* clean β-Ga<sub>2</sub>O<sub>3</sub>(010) surface, surface Ga atom (bonded to 3 O, and to N of the adsorbate; 0.3 Å below the adsorbate-free surface's top heavy atom) beside reacted SiH(NMe2)3 (split into C4H12N2Si (on Ga and O), H (on Ga) and C2H6N (on Ga)), areal coverage of 0.73 per square nanometer: PBEsol ΔSCF on r2SCAN+rVV10 geometries (remark: its lab check passed, but had no case like this; the surface is metastable, as it has a lower form; its calibration, in a metal, may not carry over; other products may be lower) core-level Ga 2p3/2 binding energy (from the vacuum level of the adsorbate-free surface, calibrated to one measured line) 1123.00 eV
* bare (10-10) face of GaN, surface Ga atom (bonded to 3 N, and to S of the adsorbate; 0.1 Å below the adsorbate-free surface's top heavy atom) beside intact adsorbed EtSH, areal coverage of 1.01 per square nanometer: r2SCAN ΔSCF on r2SCAN+rVV10 geometries (remark: its lab check passed, but had no case like this; its calibration, in a metal, may not carry over; at best metastable, as a reacted form is lower) core-level Ga 2p3/2 binding energy (from the vacuum level of the adsorbate-free surface, calibrated to one measured line) 1121.94 eV